* orthorhombic Sn2CuMn2 (Pmma, orthorhombic): DFT (r2SCAN) first-neighbor distance r(Mn–Sn) 2.62 angstrom, minimum Cu–Cu interatomic distance 2.70 angstrom
* tetragonal CrCoSbO6 (P4_2nm, tetragonal): r²SCAN+U formation energy -1.64 eV atom⁻¹
* Ba2Pt4ZnSb3 (P-4m2): DFT (r2SCAN) imaginary part of the dielectric constant due to interband transitions at 3 eV 8.4, imaginary part of the dielectric constant due to interband transitions at 5 eV 6.4
* monoclinic Cu3Bi2O8 (P2_1/c, monoclinic): DFT (r2SCAN) (remark: metallic, and in good metals electrons carry most of the heat) K/G 2.20, longitudinal wave speed c_L 4.26 km s⁻¹, transverse speed of sound 2.27 km s⁻¹, mean sound velocity v_m 2.53 km s⁻¹, Debye temperature θ_D 324 K, lower limit of lattice thermal conductivity 0.90 W/mK
* tetragonal RhMg2Ge2 (P4/mbm, tetragonal): DFT (r2SCAN) minimum Ge–Ge interatomic distance 2.47 angstrom, first-neighbor distance r(Rh–Ge) 2.50 angstrom, first-neighbor distance r(Mg–Ge) 2.68 angstrom
* monoclinic NiVGe (P2_1/m, monoclinic): DFT (r2SCAN) net magnetization 0.00 μB per atom
* triclinic MgCrVP2O8F2 (P-1, triclinic): r²SCAN+U shifted to the HSE06 gap real part of the refractive index at 589 nm with the electric field 59° off the a axis 1.67, real part of the refractive index at 589 nm with the electric field 31° off the a axis 1.73, n(589 nm) at 15° from the b axis 1.81
* tetragonal Fe2YbSi2 (I4/mmm, tetragonal): DFT (r2SCAN) imaginary part of the dielectric constant due to interband transitions at 0.5 eV 58, imaginary part of the dielectric constant due to interband transitions at 0.75 eV 43, imaginary part of the dielectric constant due to interband transitions at 1 eV 31, imaginary part of the dielectric constant due to interband transitions at 1.25 eV 23, imaginary part of the dielectric constant due to interband transitions at 1.5 eV 20, imaginary part of the dielectric constant due to interband transitions at 2 eV 14
* orthorhombic AlGaMn (Amm2, orthorhombic): DFT (r2SCAN) formation energy -0.17 eV atom⁻¹
* trigonal SnAg2BaSb2 (P-3m1, trigonal): r²SCAN+rVV10 Ba 5p electron count per atom (filled states) 6.0, normalized first moment of the occupied Ba 5p projected density of states about E_F -13.87 eV, Ag 4d electron count per atom (filled states) 9.8, normalized first moment of the occupied Ag 4d projected density of states about E_F -4.96 eV, Sn 5s electron count per atom (filled states) 1.9, normalized first moment of the occupied Sn 5s projected density of states about E_F -6.36 eV
* Ni5Rh6Zn (Immm): DFT (r2SCAN) saturation magnetic polarisation J_s 0.74 T, spin polarization P at the Fermi energy -49 %
* TiNbO4 (P21/c): r²SCAN+U c-axis electron effective mass 0.45 mₑ, electron effective mass along b 0.94 mₑ